compound	space group	system	functional	result
PbGeO<sub>3</sub>	R32	-	MACE-MPA-0 (machine-learned potential)	arithmetic mean of the Voigt and Reuss shear moduli 36.46 GPa; Young's modulus (Voigt–Reuss–Hill average) 99.74 GPa; elastic stiffness coefficient c<sub>11</sub> 177.2 GPa; elastic stiffness coefficient c<sub>12</sub> 111.3 GPa; elastic stiffness coefficient c<sub>13</sub> 90.77 GPa; elastic stiffness coefficient c<sub>33</sub> 191.3 GPa
TiGeO<sub>4</sub>	Cmmm	cell parameters taken from SnGeO<sub>4</sub>	PBE	arithmetic mean of the Voigt and Reuss shear moduli 90.09 GPa; Young's modulus (Voigt–Reuss–Hill average) 217.9 GPa; Poisson's ratio (Voigt–Reuss–Hill average) 0.209; aggregate compressional wave velocity V<sub>P</sub> 7.371 km/s; v<sub>t</sub> (polycrystal) 4.469 km/s
KLaAl2Ge2	Pmm2	-	PET-MAD-S 1.6 (machine-learned potential)	arithmetic mean of the Voigt and Reuss shear moduli 38.58 GPa; Young's modulus (Voigt–Reuss–Hill average) 94.06 GPa
ScInN2	R-3m	-	SevenNet-l3i5 (machine-learned potential)	arithmetic mean of the Voigt and Reuss shear moduli 81.24 GPa; Young's modulus (Voigt–Reuss–Hill average) 210.8 GPa; elastic stiffness coefficient c<sub>11</sub> 308.1 GPa; elastic stiffness coefficient c<sub>12</sub> 125.3 GPa; elastic stiffness coefficient c<sub>13</sub> 103.8 GPa; elastic stiffness coefficient c<sub>33</sub> 284.9 GPa
In<sub>6</sub>P<sub>5</sub>As	R3	-	GFN1-xTB (tight binding)	arithmetic mean of the Voigt and Reuss shear moduli 23.78 GPa; Young's modulus (Voigt–Reuss–Hill average) 63.57 GPa; elastic stiffness coefficient c<sub>11</sub> 98.42 GPa; elastic stiffness coefficient c<sub>12</sub> 50.08 GPa; elastic stiffness coefficient c<sub>13</sub> 42.06 GPa; elastic stiffness coefficient c<sub>33</sub> 120.0 GPa
indium aluminum phosphide (In<sub>2</sub>AlP<sub>3</sub>)	I-4m2	-	PBEsol	arithmetic mean of the Voigt and Reuss shear moduli 35.90 GPa; Young's modulus (Voigt–Reuss–Hill average) 92.55 GPa; elastic stiffness coefficient c<sub>11</sub> 129.9 GPa; elastic stiffness coefficient c<sub>12</sub> 33.77 GPa; elastic stiffness coefficient c<sub>13</sub> 57.29 GPa
MgAg2	Fd-3m	-	EAM (force field)	arithmetic mean of the Voigt and Reuss shear moduli 27.40 GPa; Young's modulus (Voigt–Reuss–Hill average) 73.63 GPa; elastic stiffness coefficient c<sub>11</sub> 106.0 GPa; elastic stiffness coefficient c<sub>12</sub> 64.90 GPa; elastic stiffness coefficient c<sub>44</sub> 33.22 GPa; Poisson's ratio (Voigt–Reuss–Hill average) 0.344
zirconium sulfide (ZrS<sub>3</sub>)	P2<sub>1</sub>/m	cell parameters taken from TiS<sub>3</sub>	PET-OMat-S+D3(BJ) (machine-learned potential)	arithmetic mean of the Voigt and Reuss shear moduli 41.81 GPa; Young's modulus (Voigt–Reuss–Hill average) 108.5 GPa; Poisson's ratio (Voigt–Reuss–Hill average) 0.298